Simulation summary

r²SCAN+rVV10 run on CsTl2PbBr5 in Immm finished: mean atomic volume = 40.1 A^3/atom
r²SCAN+rVV10 run on TlRaVS4 in P21/m finished: mean atomic volume = 28.3 A^3/atom
r²SCAN run on Ti6NbZn in P4/mmm, #123 finished: mean atomic volume = 16.9 A^3/atom
r²SCAN run on Ta4FeGe in P4/mcc, #124 finished: mean atomic volume = 16.3 A^3/atom
r²SCAN+rVV10 run on K2UPuS4 in P2/m, #10 finished: mean atomic volume = 26.8 A^3/atom
r²SCAN run on ordered Mg0.5Zn0.5In in R-3m, #166 finished: mean atomic volume = 21.9 A^3/atom
r²SCAN run on Cr4Se3S3 in R3 finished: mean atomic volume = 18.7 A^3/atom
r²SCAN run on Rh4AuZn5 in P4/mmm, #123 finished: mean atomic volume = 13.7 A^3/atom
r²SCAN+rVV10 run on Sn2BrCl3 in C2/m finished: mean atomic volume = 31.4 A^3/atom
r²SCAN run on Y4SiAsSe2 in P2/m, #10 finished: mean atomic volume = 24.6 A^3/atom
r²SCAN+rVV10 run on RaCdOSe in P6_3mc, #186 finished: mean atomic volume = 26.3 A^3/atom
r²SCAN run on Ta3VSe6 in P6_322, #182 finished: mean atomic volume = 20.2 A^3/atom